First-principles data

compound; space group; system; experiment; method; remark; result
Si2AsP; -; two-dimensional structure, biaxial in-plane strain ε = +4%; -; PBE; -; theoretical direct gap Eg,dir 1.469 eV
Ta2Si; I4/mcm; -; formation enthalpy -29.3 kcal/mol (298 K); PBE; doubtful: it includes the strain energy of another functional's geometry; ΔHf -0.55 eV per atom